* orthorhombic N3PuU2 (space group Immm, No. 71): HSE06 calculated energy band gap 0.00 eV
* cubic LiO6OsSr2 (space group Fm-3m, No. 225): r2SCAN calculated energy band gap 0.00 eV